Calculations on the reaction Co(iPr-amd)* → Co* + iPr-amd* on Co/Si-terminated CoSi2(110) (iPr-amd: N,N'-diisopropylacetamidinate) with harmonic transition-state theory on r2SCAN+rVV10//rev-vdW-DF2 (remark: the same calculation in rev-vdW-DF2 missed its lab check on barriers) yield a 200 °C forward rate constant, log10(k/s⁻¹) of 8.6, a 300 °C forward rate constant, log10(k/s⁻¹) of 9.2, a 400 °C forward rate constant, log10(k/s⁻¹) of 9.7 and a log10(k_rev/s⁻¹) at 300 °C, per site at unit coverages of 6.0.
Calculations on the reaction TiCl3* → TiCl2* + Cl* (further dissociation; following TiCl4 → TiCl3* + Cl*; the grafted Ti is bonded to three Ir of the surface) on bare Ir(111) (1.02 nm² cell) with r2SCAN+rVV10 (remark: not checked against measurements) yield a net energy change on reaction, ΔE of 0.26 eV and a ΔEr (product at best site found) of 0.17 eV.
With RPBE + Boltzmann transport with electron-phonon scattering, we obtain for breithauptite (NiSb) (space group P6_3/mmc) (remark: the same calculation in r2SCAN missed its lab check) a ρph along the a axis at 295 K of 9.98 μΩ·cm, a c-axis phonon-limited resistivity at 295 K of 12.9 μΩ·cm, a phonon-limited electrical resistivity at 295 K from the direction-averaged conductivity of 10.8 μΩ·cm and an electron mean free path λ at 295 K, from the ρλ product and the phonon-limited resistivity of 8.96 nm.
With r²SCAN, we obtain for an In atom (bonded to 5 O; 2.53 Å from the defect) at interstitial H (charge +1; as a hydroxyl; nearest metals Zn at 2.4 Å, In at 2.5 Å, Ga at 2.6 Å, Ga at 2.9 Å and In at 2.9 Å) in amorphous In-Ga-Zn-O (In:Ga:Zn = 3:1:2) (remark: not checked against measurements; a learned potential made the glass; includes a lasting rearrangement of the glass; without the cell's charged background, about 0.2 eV higher per unit of positive charge; with the core hole its sign may differ) an In 1s binding energy shift in the initial-state approximation, relative to the In mean in the pristine film of 0.10 eV and an initial-state chemical shift of the In 1s XPS binding energy from the same atom's defect-free value of 0.09 eV.
With r²SCAN, we obtain for Ti at the bcc Mo Σ5 (210)[001] symmetric tilt GB (one solute atom per 0.89 nm²) (remark: only its sign was checked against measurements) a Rice-Wang change in work of separation per solute atom, solute at its most stable site on either fracture surface (negative if embrittling) of -0.28 eV and a change in ideal work of separation per area, solute in its most stable free-surface site on either side of -0.05 J m⁻².
Calculations on the reaction AlCpI* → Al(Cp)* + I* on Al-terminated Al3Ti(110) with r2SCAN+rVV10//rev-vdW-DF2 (remark: the same calculation in rev-vdW-DF2 missed its lab check; only an estimate, as no saddle converged) yield a transition-state energy relative to the adsorbed reactant of 0.29 eV.
With HSE06 on r2SCAN geometries, we obtain for an O atom (bonded to 2 In and 2 Ga; 3.55 Å from the defect) at interstitial H (charge +1; as a hydroxyl; nearest metals In at 2.6 Å, In at 2.7 Å, Ga at 2.8 Å, In at 2.8 Å and Ga at 2.9 Å) in amorphous InGaO_x (In/Ga = 1/1) (remark: such values missed their lab check; a learned potential made the glass) a ¹⁷O quadrupolar coupling constant C_Q of 3.02 MHz.
Calculations on the reaction Si-O + HF → Si-F + H-O of one molecule with one Si-O bond in amorphous MgSiO3 (at one 1.7 Å bond picked as typical, with the attacked Si bonded to 4 O, and the leaving O to 2 Si and 1 Mg at angles of 110° and 111° to the bond) with r2SCAN+rVV10 (remark: barely checked against measurements; a learned potential made the glass; other bonds change too; probably about 0.2 eV too low, to judge by coupled cluster on molecules; the search is unsure in glasses with a metal) yield a ΔE‡ (relative to the separated gas molecule and glass) of 1.42 eV and a reaction barrier measured from the molecule's most stable state beside the bond of 0.21 eV.
With r2SCAN+SOC + Boltzmann transport with a constant mean free path, we obtain for Ni5Sc9Ge8 (space group Immm) (r2SCAN structure, axes a < b < c) (remark: not checked against measurements) a transverse orbital magnetoresistance Δρ/ρ at Bλ = 100 T nm (averaged over three axes) of 2.3 %, a transverse orbital magnetoresistance Δρ/ρ at Bλ = 1000 T nm (averaged over three axes) of 64 %, a longitudinal Lorentz-force magnetoresistance Δρ/ρ0 (three-axis mean, B × mean free path = 100 T nm) of 1.0 % and a longitudinal Lorentz-force magnetoresistance Δρ/ρ0 (three-axis mean, B × mean free path = 1000 T nm) of 22 %.
With r2SCAN+rVV10, we obtain for AlMe2Cl adsorbed on bare α-Al2O3(0001) (coverage 0.73 per nm², intact) (remark: not checked against measurements) an adsorption energy relative to half a free dimethylaluminum chloride molecule, [AlMe2Cl]2 of -3.74 eV.
Calculations on SiH(GeH3)F-H + H2O (aqueous Si-H cleavage, SiGe cluster model) (3 further explicit waters, in pure water, associative path) with B3LYP-D4/C-PCM (remark: this method missed its lab check) yield a rise in G at 25 °C evaluated between the same two points as the ωB97M-V barrier of 81.6 kJ/mol.
With PBE0-D3(BJ), we obtain for the gas-phase reaction GeH3(NEt2) → GeH2 + HNEt2 (remark: not checked against measurements) a molar enthalpy of reaction, Δ_rH_m, at 298 K of 145.8 kJ/mol and a molar reaction entropy Δ_rS_m at 298 K and 1 bar of 157 J/(mol K).
With ωB97M-V//r2SCAN+rVV10, we obtain for the reaction NH2* + HexSH → C6H13S* + NH3 (HexSH = hexanethiol) on amorphous Si3N4 with 4.3 NH2 and 4.3 NH per nm² (1.16 nm² cell) (remark: not checked against measurements; its edge-sharing tetrahedra may be unusually reactive; one patch of a glass that a learned potential made; the gaseous product is hardly bound there; the slab has a lower form) a reaction energy to the adsorbed products, relative to the separated reactants of -0.13 eV.
Calculations on an N atom (in N2O; bonded to N, and to C of the surface) of reacted N2O (turned into CH3N2O (with CH3 from the slab, on Si)) on α-cristobalite SiO2(101) with 4.9 Si-CH3 per nm² (coverage 0.61 per nm²) with r2SCAN on r2SCAN+rVV10 geometries (remark: other products may be lower) yield an initial-state Bader charge of N (no core hole) of -0.40 e.
With PBE0-D3(BJ), we obtain for the gas-phase reaction BCl(OiPr)2 → B(OiPr)2 + Cl (remark: not checked against measurements) a ΔH_diss(298 K) of the bond of 505.9 kJ/mol and a molar reaction entropy Δ_rS_m at 298 K and 1 bar of 143 J/(mol K).
Calculations on the recoil ejection of SiCl from the surface of Si(100)-(2×1), with one Cl on each dimer atom (kick along the outward normal to the group SiCl as a whole, which has 3 Si-Si bonds to the surface and whose Si lies 1.94 Å below the highest atom, 1.18 nm² cell at 0 K) with r²SCAN (remark: Bader's method divides the host's own bonds unreliably) yield a pre-kick Bader charge of the kicked Si of 0.67 e and an average QTAIM charge of the Si atoms directly bonded to it before the impulse of 0.28 e.
Calculations on gaseous C2HF5 (name: pentafluoroethane) with CCSD(T)//ωB97X-D3(BJ) yield a first vertical ionization energy of 13.73 eV and an ionization energy (adiabatic) of 12.18 eV.
Calculations on gaseous SiI3OCH(CH2N(CH3)2)(CH3) (10 Pa in 100 Pa of N2) with unimolecular rate theory on ωB97M-V//PBE0-D3(BJ) (remark: this method missed its lab check on main-group rates; faster routes may be missing) yield an upper bound on the total one-step unimolecular decomposition rate constant, as log10(k/s⁻¹), at 100 °C of -16.9, an upper bound on the total one-step unimolecular decomposition rate constant, as log10(k/s⁻¹), at 200 °C of -10.1, an upper bound on the total one-step unimolecular decomposition rate constant, as log10(k/s⁻¹), at 300 °C of -5.5, an upper bound on the total one-step unimolecular decomposition rate constant, as log10(k/s⁻¹), at 400 °C of -2.2 and a temperature giving an upper bound of 0.01 s⁻¹ on the total first-order rate constant for one-step unimolecular decomposition of 405 °C.
Calculations on a free pair of neutral titanium and arsenic atoms (lowest electronic state found, head-on collision, by centre-of-mass energy) with scalar-relativistic ωB97M-V (remark: not checked against measurements) yield an apsis of the collision at 1 eV of 1.792 angstrom, an apsis of the collision at 3 eV of 1.699 angstrom, an apsis of the collision at 10 eV of 1.521 angstrom, an apsis of the collision at 30 eV of 1.290 angstrom, an apsis of the collision at 100 eV of 1.019 angstrom and an apsis of the collision at 300 eV of 0.771 angstrom.
Calculations on Te(NH2)⁻ formation by electron attachment to gas-phase TeCl(NH2) with loss of a neutral chlorine atom with CCSD(T)//ωB97X-D3(BJ) (remark: not checked against measurements) yield a thermodynamic threshold energy at 0 K of 1.14 eV.
Calculations on Al(N(CH3)2)I2/γ-TiAl(110) (Al termination) with rev-vdW-DF2 (remark: this method missed its lab check; some starts fell apart, so it may be short-lived) yield a ΔE_ads (negative for stable adsorption) of -2.62 eV and an E_form (ref. Al(s), CH4(g), NH3(g), HI(g), H2(g)) of -2.94 eV.
With RPBE on rescaled rev-vdW-DF2 geometries, we obtain for Ni in place of one Pt atom 4.6 Å below the Pt(111) surface (remark: the same calculation in rev-vdW-DF2 missed its lab check on pure metals; magnetic, but relaxed without spin) a substitution energy E_sub (Ni from FM bulk Ni, Pt to bulk Pt) of -0.25 eV.
With B3LYP-D4/C-PCM, we obtain for the second transition state in the aqueous cleavage of the Si-Si bond of Si(SiH3)2(OH)-SiH3 (a cluster model of silicon) by water (3 further explicit waters, in pure water, associative path; at this point: Si-Si breaks and 2 H transfers) an interatomic distance r(Si-Si) for the bond to the departing group of 3.648 angstrom and a magnitude of the unstable-mode frequency of 38 cm-1.
Calculations on Ru (space group P6_3/mmc) (in tension along [0001], other stresses relaxed) with r²SCAN yield a minimum eigenvalue of the acoustic tensor at 5% tensile strain of 145.3 GPa.